With optB86b-vdW, we obtain for Sn3Si6C (space group Imm2) a density of states within about 0.2 eV of the Fermi level of 0.123 states/eV per atom.